Simulation summary

formula, case, method, remark, initial-state O 1s binding energy relative to the average for oxygen in the defect-free film [eV], "ΔE_B(O 1s, initial state) with respect to the same site in the defect-free cell [eV]"
reduced-density amorphous InGaZnO4 (ρ = 5.24 g cm⁻³), "O atom (bonded to 3 In and 1 Zn; 2.54 Å from the defect) at an O vacancy holding two H (charge 0; as two H on metals; the missing O was bonded to 2 In and 2 Zn; nearest metals In at 1.9 Å, In at 2.2 Å, Zn at 2.3 Å, Zn at 2.3 Å and Ga at 3.4 Å)", r2SCAN, not checked against measurements; a learned potential made the glass; with the core hole its sign may differ, -0.04, 0.12
non-crystalline In–Ga–Zn oxide with [In]:[Ga]:[Zn] = 2:1:1, "O atom (bonded to 2 In and 1 Zn; 2.65 Å from the defect) at an O vacancy holding one H (charge -1; as H on metal; the missing O was bonded to 2 In and 1 Ga; nearest metals In at 1.9 Å, Ga at 2.1 Å, In at 2.3 Å, Zn at 2.7 Å and Zn at 3.2 Å)", r2SCAN, "not checked against measurements; a learned potential made the glass; it may ionize in a larger cell; metals trap two of the electrons, and in HSE06 such forms are almost never as stable as charge +1; without the cell's charged background, about 0.2 eV higher per unit of positive charge; with the core hole its sign may differ", -0.39, -0.23
amorphous InGaO_x (In/Ga = 1/1), "O atom (bonded to 2 Ga; 3.60 Å from the defect) at an O vacancy holding one H (charge +1; as H on metal; the missing O was bonded to 3 In; nearest metals In at 2.0 Å, In at 2.1 Å, In at 2.5 Å, Ga at 3.2 Å and In at 3.5 Å)", r2SCAN, "not checked against measurements; a learned potential made the glass; without the cell's charged background, about 0.2 eV higher per unit of positive charge; with the core hole its sign may differ", -0.17, 0.13
amorphous GaZnO_x (Ga/Zn = 1/2), "O atom (bonded to 2 Ga and 1 Zn; to 2 Ga and 2 Zn without the defect; 3.54 Å from the defect) at interstitial H (charge -1; as H on metal; nearest metals Ga at 1.6 Å, Zn at 1.8 Å, Zn at 2.8 Å, Ga at 2.9 Å and Ga at 2.9 Å)", r2SCAN, "not checked against measurements; a learned potential made the glass; usually not the lowest form at this charge; without the cell's charged background, about 0.2 eV higher per unit of positive charge; with the core hole its sign may differ", 0.50, -0.15
amorphous InGaO_x (In/Ga = 1/2), "O atom (bonded to 1 In and 2 Ga; 3.69 Å from the defect) at an O vacancy holding one H (charge -1; as H on metal; the missing O was bonded to 2 In and 1 Ga; nearest metals Ga at 1.5 Å, In at 2.0 Å, In at 2.4 Å, Ga at 3.0 Å and Ga at 3.4 Å)", r2SCAN, "not checked against measurements; a learned potential made the glass; metals trap two of the electrons, and in HSE06 such forms are almost never as stable as charge +1; without the cell's charged background, about 0.2 eV higher per unit of positive charge; with the core hole its sign may differ", -0.20, -0.04
amorphous InGaO_x (In/Ga = 2/1), "O atom (bonded to 1 In and 2 Ga; 3.11 Å from the defect) at interstitial H (charge +1; as a hydroxyl; nearest metals Ga at 2.4 Å, In at 2.7 Å, Ga at 2.8 Å, Ga at 3.0 Å and In at 3.2 Å)", r2SCAN, "not checked against measurements; a learned potential made the glass; without the cell's charged background, about 0.2 eV higher per unit of positive charge; with the core hole its sign may differ", -0.24, 0.23
amorphous InZnO_x (In/Zn = 1/3), "O atom (bonded to 1 In and 3 Zn; 2.70 Å from the defect) at interstitial H (charge -1; as a hydroxyl; nearest metals Zn at 2.0 Å, Zn at 2.2 Å, Zn at 2.6 Å, In at 2.6 Å and Zn at 2.7 Å)", r2SCAN, "not checked against measurements; a learned potential made the glass; it may ionize in a larger cell; metals trap two of the electrons, and in HSE06 such forms are almost never as stable as charge +1; without the cell's charged background, about 0.2 eV higher per unit of positive charge; with the core hole its sign may differ", -0.01, -0.06
amorphous In-Ga-Zn oxide (In:Ga:Zn = 5:1:6), "O atom (bonded to 2 In and 1 Zn; 3.42 Å from the defect) at interstitial H (charge +1; as a hydroxyl; nearest metals Zn at 2.4 Å, Zn at 2.5 Å, In at 2.5 Å, Zn at 2.5 Å and Ga at 2.6 Å)", r2SCAN, "not checked against measurements; a learned potential made the glass; without the cell's charged background, about 0.2 eV higher per unit of positive charge; with the core hole its sign may differ", -0.29, 0.10